Simulation summary

SnCuO2, 2D slab, ΔL/L0 = +2.4% along the in-plane direction orthogonal to a shortest lattice vector, other dimensions clamped
functional: PBE
in-plane uniaxial stress (+ tensile, − compressive): 1.531 N/m

MoS3, 2D slab, uniaxial strain εxx = -0.75%, x ∥ shortest lattice vector
functional: PBE
in-plane uniaxial stress (+ tensile, − compressive): -0.277 N/m